Calculated properties

PBEsol ΔSCF on r2SCAN+rVV10 geometries run on hydroxyl-covered monoclinic HfO2(-111) with OH densities of 2.3 nm⁻² (terminal) and 2.3 nm⁻² (bridging), surface Hf atom (bonded to 6 O, and to Cl of the adsorbate; 1.5 Å below the adsorbate-free surface's top heavy atom; one of 2 alike) beside reacted WCl6 (split into Cl5W (on Hf and O) and Cl (on Hf)), areal coverage of 0.76 per square nanometer (remark: its lab check passed, but had no case like this; other products may be lower; less sure for a transition metal in a compound) finished: binding energy offset of the hafnium 4f7/2 photoemission peak from the substrate's own peak = 0.05 eV